1. tetragonal silver indium sulfide (101) on a tetragonal zinc tin phosphide (101) substrate, coincidence cell 2: r2SCAN+rVV10 with dielectric-dependent hybrid r2SCAN band edges (remark: this method missed its lab check) E$_{v}$(film) - E$_{v}$(substrate) -0.47 eV, E$_{c}$(film) - E$_{c}$(substrate) -0.49 eV
2. cubic silver oxide (100) on a tetragonal strontium hydride bromide (001) substrate: r2SCAN+rVV10 with HSE06 band edges E$_{v}$(film) - E$_{v}$(substrate) 1.44 eV, E$_{c}$(film) - E$_{c}$(substrate) -2.31 eV